Computed values

At the r2SCAN+rVV10 level, the reaction [C8H11O2Si]* + Mo(CO)6 → [C8H11O2Si]Mo(CO)5* + CO at a full inhibitor layer of trimethoxy(phenyl)silane (bound by SiPh(OMe)3 + H* → SiC8H11O2* + CH4O; 1.8 per nm²) on amorphous Al2O3 with 7.2 OH per nm² (1.11 nm² cell) (remark: one patch of a glass that a learned potential made; the slab has a lower form) shows an interatomic distance between the reacting molybdenum and oxygen atoms at the transition state of 2.79 Å and an interatomic distance between the reacting molybdenum and carbon atoms at the transition state of 2.85 Å.